Computed values

According to r²SCAN+rVV10, cubic double perovskite strontium aluminum niobate has a magnetic moment of 0.00 μB per atom.